{"compound": "orthorhombic Si₂CGe(100) surface", "space_group": "Pmn2₁, no. 31", "system": "5.0 Å slab", "method": "PBEsol", "work function [eV]": 4.99}